Computed values

1. RuPSe [P21/c], +2.25% biaxial strain in (001), no Poisson relaxation: BLYP elastic strain energy 17.55 meV/atom, mean in-plane normal stress in the tension-positive convention 6.489 GPa
2. CuAl2-type In2Cu, strained +1.5% in shear between [001] and [100]: HISS lowest q = 0 optical phonon frequency ν_opt (minus sign if imaginary) 69.70 cm-1
3. Pb4SnSe2Te3 [R3m]: r2SCAN meta-GGA (remark: without LO-TO splitting) highest Γ-point phonon frequency 139 cm-1
4. Au2In2BiSb [P-4m2]: PET-OMat-S (machine-learned potential) (remark: without LO-TO splitting) highest Γ-point phonon frequency 121 cm-1